DFT results

r2SCAN+rVV10 predicts that the reaction Si-O + HCl → Si-Cl + H-O of one molecule with one Si-O bond in glassy Al2SiO5 (post-reaction structure for a 1.61 Å scissile bond chosen as representative, where the attacked silicon had 4 O ligands and the leaving oxygen bound 2 Si at 144° to the bond) (remark: a learned potential made the glass; other bonds change too) has a distance between the attacked Si and the leaving O of 3.41 Å, a distance of the molecule's chlorine atom from the attacked silicon atom of 2.06 Å, a distance of the transferred hydrogen atom from the molecule's chlorine atom of 2.14 Å and a r(leaving O···transferred H) of 0.98 Å.